Simulation summary

With B3LYP-D4/C-PCM with 12 explicit outer waters, we obtain for aqueous [Fe(C3H11N2)(OH)(H2O)4]³⁺ (octahedral, sextet, ligand bound by 1 amine N, protonated at amine N; ligand, in any protonation state: 1,3-diaminopropane) an average distance from iron to the coordinated amino nitrogen of 2.160 Å, an average Fe–O distance to the hydroxo ligands of 1.861 Å, an average iron–water bond length of 2.116 Å, a no. of H-bonds donated to outer H₂O of 10 and a hydrogen-bond number NHB (donor: outer waters, acceptor: solute) of 3.